Calculated properties

According to HSE06, chalcopyrite MgGeP$_{2}$ (-1% (100) biaxial strain) has a cell length c of 10.51 Å, a theoretical density of 3.026 g/cm^3, an average nearest-neighbour interatomic distance of 2.375 Å, a minimum first-shell distance around P of 2.321 Å, a maximum first-shell bond length around phosphorus of 2.534 Å and an out-of-plane strain ε$_{⊥}$ for the (100) orientation of 0.967 %. Measurements on unstrained MgGeP2 (sphalerite, F-43m) find a density of 2.92 g/cm³ (298 K, X-ray). At the HSE06 level, Ge5STe4 (space group R3m) (remark: doubtful: two programs disagree under PBEsol) shows a cell length c of 85.32 Å. At the PBEsol level, monoclinic AuInSe$_{2}$ (space group No. 5) (remark: doubtful) shows a cell length c of 5.533 Å. At the r2SCAN level, hexagonal Ba$_{2}$CuAu (space group No. 194) (-0.75% uniaxial strain parallel to [1$\bar{1}$00]) (remark: doubtful: two programs disagree under PBEsol) shows a cell length c of 16.61 Å.